First-principles data

- AlGaSe<sub>3</sub> (Cc): r²SCAN+SOC volume 28.0 Å³ per atom
- TiTa<sub>3</sub>Si<sub>2</sub> (Fmm2), (001)-plane biaxial strain: +1%: PET-OMat-S (machine-learned potential) volume 16.2 Å³ per atom